At the r2SCAN level, AlN (wurtzite), La content 8.33% of cation sites ((0001) layer biaxially strained by +1%, one quasi-random Al₄₄La₄N₄₈ structure, one polar domain) (remark: not checked against measurements) shows a piezoelectric constant e33 of 1.65 C/m², a piezoelectric constant e31 of -0.51 C/m², a piezoelectric constant e15 of -0.35 C/m² and a piezoelectric modulus e31,f of a laterally clamped film of -1.05 C/m².
At the PBEsol level, Si-alloyed polar Pca2₁ ZrO₂ with Si on 6.25% of cation sites (single-domain (001) epitaxial film at -3% in-plane biaxial strain, single Zr₃₀Si₂O₆₄ SQS, 1 ∥ long axis, 3 ∥ polarization defined relative to the fluorite phase) (remark: not checked against measurements; functionals disagree widely) shows a piezoelectric constant e33 of 0.09 C/m².